{"formula": "MoN", "sg": "Pnma, #62", "case": "V_N–Cl complex, Cl coordination: 6 Mo + 7 N", "xc": "r2SCAN", "Bader charge on Cl [e]": -0.83, "volume of the Cl atom's Bader basin [Å³]": 13.2}
{"formula": "bare β-Si3N4 (10-10) surface", "case": "Cl atom (bonded to Si, and to Si of the surface) of intact adsorbed SiCl4, 0.76 nm⁻² coverage", "xc": "r2SCAN on r2SCAN+rVV10 geometries", "remark": "at best metastable, as a reacted form is lower", "ground-state Bader charge of Cl [e]": -0.74, "final-state Bader charge of Cl, including the core-hole charge [e]": -0.04, "Bader electrons gained by the adsorbate upon core-hole creation (overestimates the charge transfer)": 0.15}
{"formula": "bare α-Al2O3(0001)", "case": "Cl atom (bonded to Sn, and to Al of the surface) of intact adsorbed SnCl4, coverage 0.73 per nm²", "xc": "r2SCAN on r2SCAN+rVV10 geometries", "remark": "partly dissociated, with a bond stretched by over 18%; at best metastable, as a reacted form is lower", "ground-state Bader charge of Cl [e]": -0.69, "final-state Bader charge of Cl, including the core-hole charge [e]": 0.01, "Bader electrons gained by the adsorbate upon core-hole creation (overestimates the charge transfer)": 0.20}
{"formula": "bare (0001)-oriented cobalt surface", "case": "Cl atom (bonded to 3 Co of the surface; one of 2 alike) of the adsorbed product of the step TiCl3* → TiCl2* + Cl* (earlier: TiCl4 dissociates at its bond to Cl), 1.19 nm⁻² coverage", "xc": "r2SCAN on r2SCAN+rVV10 geometries", "remark": "the product may have lower forms", "ground-state Bader charge of Cl [e]": -0.53, "final-state Bader charge of Cl, including the core-hole charge [e]": -0.04, "Bader electrons gained by the adsorbate upon core-hole creation (overestimates the charge transfer)": 0.59}
{"formula": "distorted, bare (100) slab of cubic TaN", "case": "Cl atom (bonded to Mo) of intact adsorbed MoCl5, 0.65 nm⁻² coverage", "xc": "r2SCAN on r2SCAN+rVV10 geometries", "remark": "the thin slab distorts; the surface is metastable, as it has a lower form; may be in another magnetic state", "ground-state Bader charge of Cl [e]": -0.60, "final-state Bader charge of Cl, including the core-hole charge [e]": 0.02, "Bader electrons gained by the adsorbate upon core-hole creation (overestimates the charge transfer)": 0.77}
{"formula": "(101)-oriented α-cristobalite SiO2 with 4.9 × 10¹⁴ surface OCH3 groups/cm²", "case": "Cl atom (in CH3AlCl; bonded to Al) of reacted AlMe2Cl (split into CH3AlCl (on O) and C2H6 (with CH3 from the slab, with no bond to the surface)), 0.61 nm⁻² coverage", "xc": "r2SCAN on r2SCAN+rVV10 geometries", "remark": "other products may be lower", "ground-state Bader charge of Cl [e]": -0.82, "final-state Bader charge of Cl, including the core-hole charge [e]": 0.01, "Bader electrons gained by the adsorbate upon core-hole creation (overestimates the charge transfer)": 0.09}
{"formula": "4H-SiC", "sg": "P6_3mc, #186", "case": "P_Si-Cl_C, 4H polytype, charge 0, on the C site with 4 Si at 1.88 to 1.90 Å and the Si site with 4 C at 1.89 to 1.90 Å, atom: Cl with 3 Si at 2.18 to 2.61 Å and 1 P at 2.74 Å, part of the defect", "xc": "r2SCAN", "ground-state Bader charge of Cl [e]": -0.86}
{"formula": "F-terminated amorphous HfO2 (6.7 F nm⁻²)", "case": "Cl atom (bonded to Ti, and to Hf of the surface) of intact adsorbed TiCl4, 0.84 nm⁻² coverage", "xc": "r2SCAN on r2SCAN+rVV10 geometries", "remark": "one small patch, and a learned potential made the glass; the surface is metastable, as it has a lower form; a bond of the surface opens", "ground-state Bader charge of Cl [e]": -0.60, "final-state Bader charge of Cl, including the core-hole charge [e]": 0.04, "Bader electrons gained by the adsorbate upon core-hole creation (overestimates the charge transfer)": 0.17}